{"formula": "gaseous GeMe(CF3)⁺", "case": "doublet, cation of: methyl(trifluoromethyl)germanium", "xc": "ωB97X-D3(BJ)", "zero-point energy [eV]": 1.344}
{"formula": "gaseous NiF(dmamp)", "case": "name: (1-dimethylamino-2-methyl-2-propoxo)fluoronickel", "xc": "ωB97X-D3(BJ)", "zero-point energy [eV]": 5.556}
{"formula": "gaseous BF2(NH2)", "case": "name: aminodifluoroborane", "xc": "ωB97X-D3(BJ)", "zero-point energy [eV]": 1.003, "lowest harmonic wavenumber [cm-1]": 377, "highest harmonic wavenumber [cm-1]": 3753}
{"formula": "gaseous C2H3F⁺", "case": "doublet, cation of: fluoroethylene", "xc": "ωB97X-D3(BJ)", "zero-point energy [eV]": 1.185, "lowest harmonic wavenumber [cm-1]": 407, "highest harmonic wavenumber [cm-1]": 3284}
{"formula": "gaseous IrCl3(OH)⁺", "case": "singlet, cation of: trichloro(hydroxo)iridium", "xc": "ωB97X-D3(BJ)", "zero-point energy [eV]": 0.512, "lowest harmonic wavenumber [cm-1]": 111, "highest harmonic wavenumber [cm-1]": 3628}
{"formula": "gaseous GeH2Et⁻", "case": "singlet, anion of: ethyldihydridogermanium", "xc": "ωB97X-D3(BJ)", "zero-point energy [eV]": 2.110}
{"formula": "gaseous CHFCl", "case": "name: chlorofluoromethyl radical", "xc": "ωB97X-D3(BJ)", "zero-point energy [eV]": 0.478}
{"formula": "gaseous MoCl5(OMe2)⁻", "case": "triplet, anion of: pentachloro(dimethyl ether)molybdenum", "xc": "ωB97X-D3(BJ)", "zero-point energy [eV]": 2.428}
{"formula": "gaseous InCl2(OH2)⁻", "case": "singlet, anion of: aquadichloroindium", "xc": "ωB97X-D3(BJ)", "zero-point energy [eV]": 0.722, "lowest harmonic wavenumber [cm-1]": 79, "highest harmonic wavenumber [cm-1]": 3738}
{"formula": "gaseous TaO2Br⁺", "case": "doublet, cation of: bromodioxotantalum", "xc": "ωB97X-D3(BJ)", "zero-point energy [eV]": 0.156}
{"formula": "gaseous SbEt2⁻", "case": "singlet, anion of: diethylantimony", "xc": "ωB97X-D3(BJ)", "zero-point energy [eV]": 3.516}
{"formula": "gaseous Fe(C4H6)(CO)", "case": "name: (butadiene)(carbonyl)iron", "xc": "ωB97X-D3(BJ)", "zero-point energy [eV]": 2.601}
{"formula": "gaseous InMe(NHMe)⁺", "case": "singlet, cation of: methyl(methylamido)indium", "xc": "ωB97X-D3(BJ)", "zero-point energy [eV]": 2.457}
{"formula": "gaseous HfCpMe2⁻", "case": "singlet, anion of: (cyclopentadienyl)dimethylhafnium", "xc": "ωB97X-D3(BJ)", "zero-point energy [eV]": 4.055}
{"formula": "gaseous GaCl2(NMe3)", "case": "name: dichloro(trimethylamine)gallium", "xc": "ωB97X-D3(BJ)", "zero-point energy [eV]": 3.453}
{"formula": "gaseous ZnMe(iPr)⁺", "case": "doublet, cation of: isopropyl(methyl)zinc", "xc": "ωB97X-D3(BJ)", "zero-point energy [eV]": 3.448}
{"formula": "gaseous NbF2Cl⁻", "case": "quartet, anion of: chlorodifluoroniobium", "xc": "ωB97X-D3(BJ)", "remark": "a ground state's spin is unsure", "zero-point energy [eV]": 0.107}
{"formula": "gaseous MoCl5(OMe2)⁺", "case": "singlet, cation of: pentachloro(dimethyl ether)molybdenum", "xc": "ωB97X-D3(BJ)", "zero-point energy [eV]": 2.477}
{"formula": "gaseous WS⁻", "case": "quartet, anion of: tungsten monosulfide", "xc": "ωB97X-D3(BJ)", "remark": "a ground state's spin is unsure", "zero-point energy [eV]": 0.031, "harmonic wavenumber [cm-1]": 504}
{"formula": "gaseous SeCl(OEt)⁻", "case": "doublet, anion of: chloro(ethoxo)selenium", "xc": "ωB97X-D3(BJ)", "zero-point energy [eV]": 1.921}
{"formula": "gaseous Nb(OMe)⁻", "case": "quartet, anion of: methoxoniobium", "xc": "ωB97X-D3(BJ)", "zero-point energy [eV]": 1.099, "lowest harmonic wavenumber [cm-1]": 98, "highest harmonic wavenumber [cm-1]": 3026}
{"formula": "gaseous Mg(NEt2)(OH)⁻", "case": "doublet, anion of: (diethylamido)(hydroxo)magnesium", "xc": "ωB97X-D3(BJ)", "zero-point energy [eV]": 4.076}
{"formula": "gaseous CF3CH2OH", "case": "name: 2,2,2-trifluoroethanol", "xc": "ωB97X-D3(BJ)", "zero-point energy [eV]": 1.584}
{"formula": "gaseous GaH2F", "case": "name: fluorodihydridogallium", "xc": "ωB97X-D3(BJ)", "zero-point energy [eV]": 0.416}
{"formula": "gaseous Al(CH2SiMe3)Cl2", "case": "name: dichloro(trimethylsilylmethyl)aluminium", "xc": "ωB97X-D3(BJ)", "zero-point energy [eV]": 3.866}
{"formula": "gaseous tfac", "case": "name: the neutral radical of the trifluoroacetylacetonato ligand", "xc": "ωB97X-D3(BJ)", "zero-point energy [eV]": 2.372}
{"formula": "gaseous P(O)H2⁺", "case": "singlet, cation of: dihydridooxophosphorus", "xc": "ωB97X-D3(BJ)", "zero-point energy [eV]": 0.562}
{"formula": "gaseous HfMeF2", "case": "name: difluoro(methyl)hafnium", "xc": "ωB97X-D3(BJ)", "zero-point energy [eV]": 1.017, "lowest harmonic wavenumber [cm-1]": 51, "highest harmonic wavenumber [cm-1]": 3121}
{"formula": "gaseous SnMe2(CF3)⁺", "case": "singlet, cation of: dimethyl(trifluoromethyl)tin", "xc": "ωB97X-D3(BJ)", "zero-point energy [eV]": 2.342}
{"formula": "gaseous Si(iBu)F3", "case": "name: trifluoro(isobutyl)silane", "xc": "ωB97X-D3(BJ)", "zero-point energy [eV]": 3.616}
{"formula": "gaseous SbHF2⁻", "case": "doublet, anion of: difluorohydridoantimony", "xc": "ωB97X-D3(BJ)", "zero-point energy [eV]": 0.237}
{"formula": "gaseous (SiMeCl2)2⁻", "case": "doublet, anion of: 1,1,2,2-tetrachloro-1,2-dimethyldisilane", "xc": "ωB97X-D3(BJ)", "zero-point energy [eV]": 2.206}